Computed values

- ScZrP2 [R-3m], (10-14) surface: DFT (r2SCAN) work function 3.7 eV